Computed values

r2SCAN+rVV10 run on Rb3HoTm2S6 [No. 12] finished: shortest Tm–S bond length = 2.72 Å, shortest Ho–S bond length = 2.74 Å, shortest Rb–S bond length = 3.28 Å
DFT (r2SCAN) run on D03 YMg3 finished: B_0 = 43 GPa
DFT (r2SCAN) run on Pd8In2Bi [No. 12] finished: interband imaginary permittivity ε″ at 3 eV = 10, interband imaginary permittivity ε″ at 5 eV = 6.2
DFT (r2SCAN) run on Sc3InAl2 [P4/mmm] finished: CIE L* = 75, a* value = 2, yellowness (b*) = 0.00, CIE 1976 a,b chroma = 2
DFT (r2SCAN) run on NbV2Mo [No. 51] finished: size of the Mo NMR quadrupolar coupling C_Q = 2.29 MHz, highest ν_NQR(Mo) = 0.620 MHz
DFT (r2SCAN) run on ZrTiC [No. 12] finished: ρλ along the worst axis = 24.8 ×10⁻¹⁶ Ω m²
DFT (r2SCAN) run on Cs3MnO3 [No. 2] finished: mean combined spin moment of each Mn atom and the polarization it induces = 3.95 μB
DFT (r2SCAN) run on V5CoIr4 [P4/mmm] finished: interband imaginary permittivity ε″ at 3 eV = 30, interband imaginary permittivity ε″ at 5 eV = 11
DFT (r2SCAN) run on AuGeS [No. 31] finished: average interband contribution to Im(ε) in the 800–2500 nm range = 14
r2SCAN+rVV10 shifted to the HSE06 gap run on C10H16N2O8Pd [P1] finished: direct absorption onset at α = 1 μm⁻¹ = 5.18 eV, calculated onset energy in excess of the band gap E_g = 0.60 eV, direct absorption onset at α = 10 μm⁻¹ = 5.49 eV, 589 nm absorption coefficient due to k-conserving transitions = 0.00 per μm, η_max of an ideal 0.5 μm thick solar cell (direct transitions only) = 0.0 %
r2SCAN+rVV10 run on RbAuSe2S [No. 15] finished: mean atoms-in-molecules (AIM) basin volume for Rb = 28.6 Å^3, mean atoms-in-molecules (AIM) basin volume for Au = 29.4 Å^3, mean atoms-in-molecules (AIM) basin volume for Se = 28.8 Å^3, mean atoms-in-molecules (AIM) basin volume for S = 29.1 Å^3
r2SCAN+rVV10 run on In2Te2S [I41md] finished: bulk modulus of elasticity = 16.5 GPa
DFT (r2SCAN) run on LiAgPuF6 [No. 163] finished: Pu-projected spin moment magnitude from a calculation with spin-orbit coupling = 3.37 μB, total m_s (with SOC) = 3.86 μB per formula unit
r2SCAN+rVV10 run on germanium monosulfide [No. 156] finished: electron band mass = 0.42 m_e
DFT (r2SCAN) run on Nb5Pd4Si4 [No. 87] finished: plasma frequency = 2.69 eV, r.m.s. Fermi speed = 2.42 ×10⁵ m/s, bulk resistivity × electron mean free path = 18.1 ×10⁻¹⁶ Ω m², plasma frequency along the direction where it is lowest = 2.58 eV, maximum plasma frequency = 2.90 eV, ρλ product along the best axis = 15.7 ×10⁻¹⁶ Ω m²
DFT (r2SCAN) run on Y3Zn [Immm] (remark: metallic, and in good metals electrons carry most of the heat) finished: Pugh's ductility index (B/G) = 1.45, longitudinal sound velocity = 4.32 km s⁻¹, v_t = 2.59 km s⁻¹, average sound speed v_avg = 2.86 km s⁻¹, Debye temp. = 282 K, lower limit of lattice thermal conductivity = 0.58 W/(m·K)
DFT (r2SCAN) run on LaPoF [No. 194] finished: hole effective mass m_h* in the (001) plane = 0.75 m_e, c-axis hole mass m_h,c = 1.0 m_e
r2SCAN+U+rVV10 run on TlAg2MoBr8 [No. 2] finished: band center ε_4d − E_VBM of occupied Mo states = -3.31 eV, electron occupation of the 4p subshell per bromine atom = 5.3, band center ε_4p − E_VBM of occupied Br states = -2.73 eV
r2SCAN+rVV10 run on KLiPbS2 [C2/m] finished: principal EFG component V_zz at the K site = -1.63 ×10²¹ V/m², asymmetry parameter η of the K EFG tensor = 0.45, size of the K NMR quadrupolar coupling C_Q = 2.38 MHz, highest ν_NQR(K) = 1.23 MHz, principal EFG component V_zz at the Li site = -0.055 ×10²¹ V/m², asymmetry parameter η of the Li EFG tensor = 0.43
DFT (r2SCAN) run on La2NiCu [Amm2] finished: real permittivity ε′ at 633 nm = -5.3, optical dielectric constant (imaginary part, 633 nm) = 19
DFT (r2SCAN) run on ScTa2B6 [No. 191] finished: elastic constant C11 = 631 GPa, elastic constant C12 = 91.3 GPa, elastic constant C13 = 153 GPa, elastic constant C33 = 462 GPa, elastic constant C44 = 261 GPa
DFT (r2SCAN) run on TiPd6Au2 [No. 12] finished: orbital-resolved DOS at E_F for Ti 3d (eV⁻¹ per Ti atom) = 0.75, orbital-resolved DOS at E_F for Pd 4d (eV⁻¹ per Pd atom) = 0.33, orbital-resolved DOS at E_F for Au 5d (eV⁻¹ per Au atom) = 0.089
r2SCAN+rVV10 run on Cd2Br3Cl [Pm] finished: E above hull = 3 meV atom⁻¹, energy of cohesion = 2.54 eV per atom, density ρ = 4.97 g/cm^3
DFT (r2SCAN) run on ScMg2 [No. 191] finished: net magnetic moment μ = 0.19 μB/atom
DFT (r2SCAN) run on NiAuZn2 [No. 123] finished: electron occupation of the 3d subshell per nickel atom = 9.1, occupied Ni 3d band centre relative to E_F = -1.69 eV, electron occupation of the 5d subshell per gold atom = 9.8, occupied Au 5d band centre relative to E_F = -5.16 eV, electron occupation of the 3d subshell per zinc atom = 10, occupied Zn 3d band centre relative to E_F = -7.63 eV
hybrid DFT (HSE06) run on KLiBiF6 [No. 163] finished: max abs(m) in Bi atomic spheres = 0.15 μB, max abs(m) in F atomic spheres = 0.12 μB
DFT (r2SCAN) run on ZrAgIn [No. 187] finished: mean atoms-in-molecules (AIM) charge on Zr = 1.24 e, mean atoms-in-molecules (AIM) charge on Ag = -0.81 e, mean atoms-in-molecules (AIM) charge on In = -0.44 e
DFT (r2SCAN) run on BaSrCa2Pt [P4/mmm] finished: plasma frequency = 2.74 eV, r.m.s. Fermi speed = 4.19 ×10⁵ m/s, bulk resistivity × electron mean free path = 30.3 ×10⁻¹⁶ Ω m², plasma frequency along the direction where it is lowest = 2.58 eV, maximum plasma frequency = 2.81 eV, ρλ product along the best axis = 30.2 ×10⁻¹⁶ Ω m²
DFT (r2SCAN) run on MgGa2Al2 [No. 139] finished: CIE L* = 86, a* value = -6, yellowness (b*) = -5, CIE 1976 a,b chroma = 8
DFT (r2SCAN) run on V6Zn7 [R-3m] finished: plasma frequency = 1.95 eV, r.m.s. Fermi speed = 1.95 ×10⁵ m/s, bulk resistivity × electron mean free path = 27.6 ×10⁻¹⁶ Ω m², plasma frequency along the direction where it is lowest = 1.75 eV, maximum plasma frequency = 2.04 eV, ρλ product along the best axis = 24.0 ×10⁻¹⁶ Ω m²
DFT (r2SCAN) run on Y3RhIn2Al3 [No. 189] finished: elastic constant C11 = 142 GPa, elastic constant C12 = 44.8 GPa, elastic constant C13 = 56.8 GPa, elastic constant C33 = 155 GPa, elastic constant C44 = 76.3 GPa
r2SCAN+rVV10 run on KTc2Cl11 [P-1] finished: volume per atom = 24.4 A^3/atom